PBEsol+DMFT run on Ni3Pt5Si4 (space group I-42m) finished: largest long-lived d-shell local moment in the paramagnetic state = 0.077 Bohr magnetons, instantaneous d-shell moment (maximum over sites) = 0.979 Bohr magnetons, quasiparticle mass renormalisation = 1.161
PBEsol+DMFT run on Ba2CuO2F2 (space group I4/mmm, #139), neutral copper vacancy, supercell of 35 atoms finished: largest long-lived d-shell local moment in the paramagnetic state = 0.216 Bohr magnetons, instantaneous d-shell moment (maximum over sites) = 0.824 Bohr magnetons
PBEsol+DMFT run on Co7Ni2 (space group P-31m), (0001) surface, 12.0 Å film finished: largest long-lived d-shell local moment in the paramagnetic state = 1.137 Bohr magnetons, instantaneous d-shell moment (maximum over sites) = 1.727 Bohr magnetons, quasiparticle mass renormalisation = 2.662
PBEsol+DMFT run on NiPt (space group I4_1/amd, #141), (001) face, 7.6 Å thick film finished: largest long-lived d-shell local moment in the paramagnetic state = 0.451 Bohr magnetons, instantaneous d-shell moment (maximum over sites) = 1.068 Bohr magnetons, quasiparticle mass renormalisation = 1.780
PBEsol+DMFT run on YTi2Co3 (space group P4/mmm, #123), scandium replacing titanium, substitution level 1/8 finished: largest long-lived d-shell local moment in the paramagnetic state = 0.415 Bohr magnetons, instantaneous d-shell moment (maximum over sites) = 1.621 Bohr magnetons
PBEsol+DMFT run on Fe3Ni (space group I4/mmm) finished: largest long-lived d-shell local moment in the paramagnetic state = 1.526 Bohr magnetons, instantaneous d-shell moment (maximum over sites) = 2.261 Bohr magnetons
PBEsol+DMFT run on HfZrVN3 (space group Imm2) finished: largest long-lived d-shell local moment in the paramagnetic state = 2.019 Bohr magnetons, instantaneous d-shell moment (maximum over sites) = 2.458 Bohr magnetons
PBEsol+DMFT run on RuCu3O6 (space group R-3), Rh substituting for Ru (site 1 of 2), 1 in 4 finished: largest long-lived d-shell local moment in the paramagnetic state = 1.504 Bohr magnetons, instantaneous d-shell moment (maximum over sites) = 2.189 Bohr magnetons
PBEsol+DMFT run on LaMn3Ge2 (space group P6_3/mmc, #194), (10-10) face, 7.0 Å thick film finished: largest long-lived d-shell local moment in the paramagnetic state = 1.371 Bohr magnetons, instantaneous d-shell moment (maximum over sites) = 2.475 Bohr magnetons, quasiparticle mass renormalisation = 2.207
PBEsol+DMFT run on PdNi5Se8 (space group I-4m2), neutral Se-on-Ni antisite (6-fold site), 28-atom cell finished: largest long-lived d-shell local moment in the paramagnetic state = 0.163 Bohr magnetons, instantaneous d-shell moment (maximum over sites) = 1.091 Bohr magnetons
PBEsol+DMFT run on Mn2Cr3GaS8 (space group R-3m) finished: largest long-lived d-shell local moment in the paramagnetic state = 4.646 Bohr magnetons, instantaneous d-shell moment (maximum over sites) = 4.686 Bohr magnetons
PBEsol+DMFT run on CoPt3Al4 (space group R3, #146) finished: largest long-lived d-shell local moment in the paramagnetic state = 0.526 Bohr magnetons, instantaneous d-shell moment (maximum over sites) = 1.414 Bohr magnetons, quasiparticle mass renormalisation = 1.481
PBEsol+DMFT run on MnPO4 (space group Pnma, #62), titanium replacing manganese, 12.5% Ti-doped (remark: not the ground state) finished: largest long-lived d-shell local moment in the paramagnetic state = 4.763 Bohr magnetons, instantaneous d-shell moment (maximum over sites) = 4.786 Bohr magnetons
PBEsol+DMFT run on NbCr2Se6 (space group C2/m, #12), freestanding sheet, 2 ML finished: largest long-lived d-shell local moment in the paramagnetic state = 2.903 Bohr magnetons, instantaneous d-shell moment (maximum over sites) = 3.201 Bohr magnetons
PBEsol+DMFT run on La2MnNiO6 (space group P21/c), (010) surface, 8.1 Å film finished: largest long-lived d-shell local moment in the paramagnetic state = 2.949 Bohr magnetons, instantaneous d-shell moment (maximum over sites) = 3.145 Bohr magnetons
PBEsol+DMFT run on TaCo5Cu2 (space group I4/mmm) finished: largest long-lived d-shell local moment in the paramagnetic state = 0.822 Bohr magnetons, instantaneous d-shell moment (maximum over sites) = 1.593 Bohr magnetons, quasiparticle mass renormalisation = 2.291